Simulation summary

cubic ZrNi4Sn (F-43m, No. 216) was studied in DFT (LDA), where its heat of formation equals -0.4 eV per atom. Within DFT (LDA), tetragonal Sr2CaSbBr3 (P4/mmm, No. 123) (remark: doubtful: it includes the strain energy of another functional's geometry) is found to have a heat of formation of -1.9 eV per atom.